TiPt2S3Se3 [P3m1] by rVV10 => elastic stiffness coefficient c33 34.01 GPa, elastic stiffness coefficient c44 16.95 GPa, Hill-averaged Poisson ratio 0.256
Cd3FeCu2O6 [C2/m, no. 12] by HSE06 hybrid DFT => density of states within about 0.4 eV of the Fermi energy 0.023 states/eV per atom, spin polarization near the Fermi level 97.14 %, maximum local spin moment 3.573 μB
Ba3Sr4O7 [Immm, no. 71], [001] axis strained uniaxially by -3.6% by DFT (PBEsol) => cell volume per atom 18.2 Å^3/atom
BaCd3Se4 [P63/mmc, no. 194], lattice parameters set to BaCa3Se4 values by PBE0 => theoretical E_g 1.81 eV
MgAg2SiSe4 [I-42m, no. 121] by BEEF-vdW (remark: without LO-TO splitting) => highest phonon wavenumber at q = 0 (without LO–TO splitting) 392 cm-1
SrP2O6 [C2/m, no. 12] by DFT (PBEsol) => hole conductivity effective mass (directional harmonic mean) 2.606 m0
CdPtSn2O6 [Cmmm, no. 65] by HSE06 hybrid DFT => cell volume per atom 12.5 Å^3/atom
CsRb2ReO4 [I-4, no. 82], ε_biax = +2.4% in the (001) plane, all other strains zero by r2SCAN meta-GGA (remark: without LO-TO splitting) => highest phonon wavenumber at q = 0 (without LO–TO splitting) 843 cm-1